Calculated properties

## NbIrAgAl (F-43m)
HISS results
wavenumber of the lowest-lying optical phonon at the Brillouin zone centre (negative if imaginary): 101.5 cm⁻¹

## CdZn4Se2Te3 (R3m), -2% uniaxial strain along [1-100]
PBEsol results
wavenumber of the lowest-lying optical phonon at the Brillouin zone centre (negative if imaginary): 24.44 cm⁻¹

## AlHfTi₆ (#187)
HSE06 results
wavenumber of the lowest-lying optical phonon at the Brillouin zone centre (negative if imaginary): -83.88 cm⁻¹

## GeSiC₂ (#115), +1.2% (001) biaxial strain
PBEsol results
wavenumber of the lowest-lying optical phonon at the Brillouin zone centre (negative if imaginary): 282.1 cm⁻¹
isotropic average of the lattice thermal conductivity tensor at 300 K: 204.2 W/mK
phonon thermal conductivity perpendicular to the c-axis at 300 K: 223.2 W/mK
c-axis component of the lattice thermal conductivity tensor at 300 K: 166.4 W/mK
direction-averaged lattice contribution to the thermal conductivity at 300 K with every element isotopically pure: 302.4 W/mK

## Al₂CuNiPt₂Ti₂ (#115), -2% [001] uniaxial strain
PBEsol results
wavenumber of the lowest-lying optical phonon at the Brillouin zone centre (negative if imaginary): -34.79 cm⁻¹

## InLuS₂ (#160)
PBEsol results
wavenumber of the lowest-lying optical phonon at the Brillouin zone centre (negative if imaginary): 40.64 cm⁻¹
orientationally averaged electronic relative permittivity εr,∞: 10.12
direction-averaged n(0): 3.181

## Al₂In₃NSb₄ (#160)
PET-OMat-S (machine-learned potential) results
wavenumber of the lowest-lying optical phonon at the Brillouin zone centre (negative if imaginary): 24.66 cm⁻¹

## PtSrO₃ (#74)
r²SCAN results
wavenumber of the lowest-lying optical phonon at the Brillouin zone centre (negative if imaginary): 87.34 cm⁻¹

## Ga₆In₂Se₇S (#156), -0.5% (0001) biaxial strain
PET-MAD-S 1.6+D3(BJ) (machine-learned potential) results
wavenumber of the lowest-lying optical phonon at the Brillouin zone centre (negative if imaginary): 11.26 cm⁻¹

## Tl₂RbKO₂ (#8), -1.6% (010) biaxial strain
PBEsol results
wavenumber of the lowest-lying optical phonon at the Brillouin zone centre (negative if imaginary): 51.21 cm⁻¹
orientationally averaged electronic relative permittivity εr,∞: 5.184
direction-averaged n(0): 2.277

## Li2ZnGeSe4 (I-42m)
r²SCAN results
wavenumber of the lowest-lying optical phonon at the Brillouin zone centre (negative if imaginary): 73.27 cm⁻¹
orientationally averaged electronic relative permittivity εr,∞: 5.578
direction-averaged n(0): 2.362

## Al₂Ga₂ScN₅ (#160), +0.5% (0001) biaxial strain
HSE06 results
wavenumber of the lowest-lying optical phonon at the Brillouin zone centre (negative if imaginary): 69.46 cm⁻¹

## Sn₄NiPd (#123)
HSE06 results
wavenumber of the lowest-lying optical phonon at the Brillouin zone centre (negative if imaginary): 74.92 cm⁻¹

## TaNi2Al (Fm-3m), +1% biaxial strain in the (001) plane
EAM (force field) results
wavenumber of the lowest-lying optical phonon at the Brillouin zone centre (negative if imaginary): 178.9 cm⁻¹

## MoAu2Ag (P4/mmm)
PBEsol results
wavenumber of the lowest-lying optical phonon at the Brillouin zone centre (negative if imaginary): 77.05 cm⁻¹

## Zn₈SeTe₇ (#115)
r²SCAN results
wavenumber of the lowest-lying optical phonon at the Brillouin zone centre (negative if imaginary): 50.70 cm⁻¹
isotropic average of the lattice thermal conductivity tensor at 300 K: 11.95 W/mK
phonon thermal conductivity perpendicular to the c-axis at 300 K: 11.91 W/mK
c-axis component of the lattice thermal conductivity tensor at 300 K: 12.03 W/mK
direction-averaged lattice contribution to the thermal conductivity at 300 K with every element isotopically pure: 12.32 W/mK